Calculated properties

* La4NP2Bi (Cmcm), neutral P vacancy, 32-atom cell, from the pure elements: HSE (remark: doubtful: it includes the strain energy of another functional's geometry) formation enthalpy 3.64 eV
* NbTaTi2C3 (R3m), neutral Nb self-interstitial (Nb_i), relative to the pure elements, supercell of 28 atoms: WC (remark: doubtful: it includes the strain energy of another functional's geometry) formation enthalpy 4.83 eV
* Sn3CaBa4O12 (Im-3m), neutral O-site vacancy (V_O) (next to 2 Sn), relative to the pure elements, supercell of 40 atoms: OFR2 (remark: doubtful: it includes the strain energy of another functional's geometry) formation enthalpy -0.12 eV
* Au6PtMg (C2/m), neutral Mg-site vacancy (V_Mg), relative to the pure elements, supercell of 32 atoms: PET-MAD-S 1.6 (machine-learned potential) formation enthalpy 2.60 eV
* PbBaF6 (R-3m), neutral F-site vacancy (V_F), relative to the pure elements, supercell of 24 atoms: GGA-PBEsol formation enthalpy 2.82 eV
* Pd3Sr2AsP2 (Immm), neutral As self-interstitial (As_i), relative to the pure elements, supercell of 32 atoms: r²SCAN formation enthalpy 1.98 eV
* PbGe4O9 (C2), neutral Pb-on-Ge antisite defect (Pb_Ge) (site 2 of 3), relative to the pure elements, supercell of 28 atoms: GGA-PBEsol formation enthalpy 3.32 eV
* Pd8Pt4Ba (C2/m), neutral Pd-on-Pt antisite defect (Pd_Pt), relative to the pure elements, supercell of 26 atoms: r²SCAN formation enthalpy 0.27 eV
* AlGa5InSb7 (Cm), neutral Ga-site vacancy (V_Ga) (site 3 of 5), relative to the pure elements, supercell of 42 atoms: MACE-MPA-0 (machine-learned potential) formation enthalpy 1.52 eV
* PtCuCaGe2 (I-4m2), neutral Ge-site vacancy (V_Ge), relative to the pure elements, supercell of 25 atoms: HSE (remark: doubtful: it includes the strain energy of another functional's geometry) formation enthalpy 1.45 eV
* RhMg2Si (P63/mmc), neutral Rh-site vacancy (V_Rh), relative to the pure elements, supercell of 32 atoms: HSE (remark: doubtful: it includes the strain energy of another functional's geometry) formation enthalpy 4.06 eV
* SnGaIr2Sr (P4/nmm), neutral C at an interstitial site (C_i), relative to the pure elements, supercell of 30 atoms: r²SCAN formation enthalpy 2.03 eV
* Cd8Se7Te (Pm), neutral Se vacancy (site 2 of 5), 32-atom cell, from the pure elements: GGA-PBEsol formation enthalpy 2.80 eV
* Ga2B5N6As (Cm), neutral N-site vacancy (V_N) (site 4 of 6), relative to the pure elements, supercell of 42 atoms: MS1 (remark: doubtful: it includes the strain energy of another functional's geometry) formation enthalpy 2.03 eV
* Ga7P2As4Sb (Cm), neutral As-on-Ga antisite (site 2 of 7), 42-atom cell, from the pure elements: optB88-vdW (remark: doubtful: it includes the strain energy of another functional's geometry) formation enthalpy 2.07 eV
* Ge7S2SeTe4 (Cm), neutral Te interstitial, 42-atom cell, from the pure elements: BEEF-vdW (remark: doubtful: it includes the strain energy of another functional's geometry) formation enthalpy 3.46 eV
* AgPt2Te3 (P-3m1), neutral Te-on-Pt antisite defect (Te_Pt) (next to 2 Ag and 4 Te), relative to the pure elements, supercell of 36 atoms: HSE (remark: doubtful: it includes the strain energy of another functional's geometry) formation enthalpy 1.72 eV
* Bi3TlCs4 (Pmm2), neutral F at an interstitial site (F_i), relative to the pure elements, supercell of 32 atoms: SevenNet-0 (machine-learned potential) formation enthalpy -3.87 eV
* TlPt5P (P4/mmm), neutral Tl-on-P antisite defect (Tl_P), relative to the pure elements, supercell of 28 atoms: GGA-PBEsol formation enthalpy 3.59 eV
* Co2MnGe (P4/mmm), neutral Ge-on-Co antisite defect (Ge_Co), relative to the pure elements, supercell of 32 atoms: MACE-MPA-0 (machine-learned potential) formation enthalpy 1.69 eV
* Pd3SbO8 (R-3m), neutral H at an interstitial site (H_i), relative to the pure elements, supercell of 24 atoms: r²SCAN formation enthalpy -1.03 eV
* CuMoTiZr (F-43m), neutral Ti-on-Mo antisite defect (Ti_Mo), relative to the pure elements, supercell of 32 atoms: SevenNet-0 (machine-learned potential) formation enthalpy 0.48 eV
* Ga3Ni2Ca3 (P-1), neutral Ga-on-Ni antisite defect (Ga_Ni), relative to the pure elements, supercell of 32 atoms: PET-OMat-S (machine-learned potential) formation enthalpy 0.11 eV
* Ni4PtCo2Fe (P4mm), neutral Ni-on-Co antisite defect (Ni_Co), relative to the pure elements, supercell of 32 atoms: r²SCAN formation enthalpy -0.01 eV